Calculated properties

Calculations on AgHgAsS3 (space group Cc) (-1.5% biaxial strain in the (001) plane) with LDA (remark: doubtful) yield a hole effective mass (harmonic mean over directions) of 0.927 m_0. Calculations on MoS₂Se₂W (space group P6̄m2) with r2SCAN yield a hole effective mass (harmonic mean over directions) of 0.714 m_0. With PBEsol, we obtain for InN₈ScY₆ (space group C2/m) (uniaxial strain ε = +4.5% along [100]) a hole effective mass (harmonic mean over directions) of 0.509 m_0, a ΔE vs. the undeformed cell of 25.42 meV atom⁻¹ and a uniaxial stress (tension positive) of 13.46 GPa. With SCAN, we obtain for HfSn3O8 (space group P2) (on the lattice of HfTi3O8) (remark: doubtful) a hole effective mass (harmonic mean over directions) of 2.518 m_0. With r2SCAN+rVV10, we obtain for Ba₂O₆PbZr (space group Fm3̄m) (+1.5% (111) biaxial strain, out-of-plane dimension fixed) (remark: doubtful) a hole effective mass (harmonic mean over directions) of 1.329 m_0. With PBEsol, we obtain for NbO₆Pb₂Sb (space group Amm2) (+2.4% (001) biaxial strain, out-of-plane dimension fixed) a hole effective mass (harmonic mean over directions) of 1.053 m_0, a ΔE vs. the undeformed cell of 11.25 meV atom⁻¹ and an avg. in-plane stress (+ = tension) of 4.921 GPa. Calculations on vacancy-ordered double perovskite cesium chlorostannate with GLLB-SC (remark: doubtful) yield a hole effective mass (harmonic mean over directions) of 2.757 m_0. With SCAN, we obtain for InO₆ScZn₃ (space group R3m) a hole effective mass (harmonic mean over directions) of 1.257 m_0. With GLLB-SC, we obtain for beta-trilithium antimonide (-2.4% (111) biaxial strain) a hole effective mass (harmonic mean over directions) of 0.318 m_0. Calculations on cubic perovskite sodium magnesium trifluoride with LDA (remark: doubtful) yield a hole effective mass (harmonic mean over directions) of 2.624 m_0. With LDA, we obtain for MoSe₄W (space group P6̄m2) (+1% (0001) biaxial strain) a hole effective mass (harmonic mean over directions) of 0.818 m_0. With PBEsol, we obtain for Al₃N₈Ta₃ (space group Pm) (-0.75% (001) biaxial strain) (remark: doubtful) a hole effective mass (harmonic mean over directions) of 1.952 m_0.